tetragonal intermetallic Cu3Ag (P4/nmm, #129) was studied in r2SCAN meta-GGA, where its unscreened free-carrier plasma energy ħω_p equals 8.77 eV, its lowest bare plasma energy over all polarisations equals 8.35 eV, its LSPR quality factor −ε′/ε″ (λ = 633 nm) equals 1.8, its α_s (opaque sample) equals 18 %, its daylight transmittance of a 10 nm film equals 41 % and its hyperbolic spectral bandwidth Δ(ħω) equals 0.00 eV.

monoclinic CH3NH3AsO2·H2O (P21, #4) was studied in r2SCAN + SOC, where its valence-band spin-splitting energy equals 0.00 meV and its conduction band spin-splitting energy equals 22 meV.

Within r2SCAN meta-GGA, CrRh5Zn4 (P4/mmm) is found to have a free-carrier plasma frequency of 4.31 eV, a root-mean-square Fermi velocity of 4.19 ×10⁵ m/s, a ρλ of 12.3 ×10⁻¹⁶ Ω m², a plasma frequency along the direction where it is lowest of 3.72 eV, an ω_p,max of 4.58 eV and a ρλ product along the best axis of 11.1 ×10⁻¹⁶ Ω m².

Within r2SCAN meta-GGA, tetragonal intermetallic LaTiPt2Cu (I-4m2, #119) is found to have a 400–700 nm absorption cross section per volume of a sphere in water in the small-particle limit of 15 μm²/μm³ and a 700–1350 nm absorption cross section per volume of a sphere in water in the small-particle limit of 5.8 μm²/μm³.

Within r2SCAN meta-GGA, Ti4Sb2P (Pbam) is found to have a formation energy of -0.76 eV/atom.

Experimentally, Cu0.5Ni0.5 (alloy, Fm-3m) has a Young's modulus of 200 GPa (film, homogeneous annealed foil, (111) texture, in-plane, microtensile test). NiCu (P-3m1) was studied in r2SCAN meta-GGA, where its shear modulus equals 67.9 GPa, its Young's modulus of elasticity equals 182 GPa, its Poisson ratio equals 0.34, its D_calc equals 9.25 g cm⁻³, its bulk modulus B equals 186 GPa and its universal elastic anisotropy index equals 0.37.

Within r2SCAN meta-GGA, monoclinic intermetallic Ti8Mo2Os (C2/m, #12) is found to have a total DOS at the Fermi energy calculated with SOC of 0.99 per eV per atom.

Within r2SCAN shifted to the HSE06 gap, hexagonal Ba7BrClF12 (P-6, #174) is found to have a refractive index in the long-wavelength limit of 1.62, an optical dielectric constant of 2.64, a RI at 589 nm of 1.64, an optical birefringence (λ → ∞) of 0.004, a birefringence Δn at 589 nm of 0.004 and a V_d of 66.

Within r2SCAN meta-GGA, cubic radium ytterbium bismuth oxide Ra2YbBiO6 (Fm-3m, #225) is found to have an electron effective mass of 6.20 m0.

monoclinic cesium indium oxide Cs3InO3 (P21/c, #14) was studied in r2SCAN+rVV10, where its elastic stiffness constant C46 equals 2.2 GPa.

orthorhombic O2Bi2F6 (Cmce, #64) was studied in HSE06 hybrid DFT, where its computed smallest valence-to-conduction band separation at the same k-point equals 4.00 eV and its computed band gap including spin-orbit coupling equals 3.85 eV.

Within r2SCAN shifted to the HSE06 gap, orthorhombic RhSbS (Pca21, #29) is found to have an a-axis refractive index at 589 nm of 5.25, a refractive index for 589 nm light polarised parallel to the b-axis of 5.22 and an index of refraction along c at a wavelength of 589 nm of 5.25.